When neutral S on the Mo site (S_Mo) in hexagonal MoWS4 (space group No. 187) (24-atom cell, μi = μi(pure element)) is calculated with rSCAN (remark: doubtful: it includes the strain energy of another functional's geometry), the formation energy E_f is 6.56 eV.